Simulation summary

Crystal  Symmetry  measured  Method  Remark  Formation energy per atom [eV/atom]
ZnLuGaSe2STe  P1  -  HSE06  -  -1.04
RbMg4Sb3  R-3m  -  PET-MAD-S 1.6+D3(BJ) (machine-learned potential)  -  -0.61
lanthanum copper silicide (LaCu2Si)  R-3m  -  MACE-MPA-0 (machine-learned potential)  -  -0.41
InSbSeTe2  C2/m  -  LDA  -  -0.26
Pb2GeSn  P3m1  -  PET-OMAD-S (machine-learned potential)  -  0.22
sodium tin arsenide (NaSnAs)  P3m1  -  r²SCAN  -  -0.41
Mn6Se4TeS  Cm  -  PBEsol  -  -0.16
Hf4C2SbTe  P-6m2  -  rev-vdW-DF2  -  -0.89
AgGa3As2Te2  P-4m2  -  PET-MAD-S 1.6 (machine-learned potential)  -  -0.37
gallium aluminum nitride (GaAl4N5)  I4/m  -  r2SCAN+D4  -  -1.32
Ta2WMo2 intermetallic  I4mm  -  mBEEF  doubtful: it includes the strain energy of another functional's geometry  -0.17
Mg2CdSe2Te  Cmc21  -  r2SCAN-L  -  -1.06
yttrium palladium aluminum silicide (YPdAlSi2)  I-4m2  -  PBEsol  -  -0.79
Y2PdSn3 intermetallic  Cm  -  vdW-DF3-opt1  doubtful: it includes the strain energy of another functional's geometry  -0.74
CaAg2SiSe3S  P1  -  r²SCAN  -  -0.85
Sr5CaGe2O2  I4/mmm  -  r²SCAN  -  -1.60
CsBrF6 (cesium hexafluorobromate(V))  R-3m  -  r²SCAN  -  -1.60
ScHfZnGa intermetallic  P4mm  -  r2SCAN+rVV10  -  -0.45
K2SeS  P63mc  -  PBEsol  -  -0.93
Sc2Se3 (scandium sesquiselenide)  C2/c  -  PET-MAD-S 1.6 (machine-learned potential)  -  -1.94
Cu8Ga intermetallic  I4/mmm  -  LDA  doubtful: it includes the strain energy of another functional's geometry  -0.04
TaVMo2 intermetallic  Cmmm  -  PBEsol  -  -0.09
ZnAlAsSe  R3m  -  PBEsol+D3  -  -0.55
W2ZrMoS8  P3m1  -  rev-vdW-DF2  doubtful: it includes the strain energy of another functional's geometry  -1.06
Rh2Cu3 intermetallic  R-3m  -  LAK  -  0.14
yttrium indium gallium nitride (Y2In3Ga3N8)  P3m1  -  LDA  doubtful: it includes the strain energy of another functional's geometry  -0.68
Al2Si2O7  C2/m  Al2Si2O7 (phase not stated): formation enthalpy = -767.5 kcal/mol, or -3.026 eV/atom (298 K)  r2SCAN+D3(BJ)  -  -3.11
MnGa2SO3  P1  -  r²SCAN  not the ground state  -1.70
TaNb2Ag6In3 intermetallic  Cmmm  -  r2SCAN+D3(BJ)+SOC  -  0.17
ScHfAl4 intermetallic  F-43m  -  LDA  doubtful: it includes the strain energy of another functional's geometry  -0.48
lanthanum tin selenide (La4SnSe3)  I4/mmm  -  OFR2  -  -1.86
RhCuAl3 intermetallic  I4mm  -  MACE-MPA-0 (machine-learned potential)  -  -0.47